Simulation summary

DFT-r2SCAN run on L12 CrPt3 [Pm-3m, #221] finished: minimum optical phonon frequency ω_min at the Γ point (imaginary modes negative) = 119.2 cm⁻¹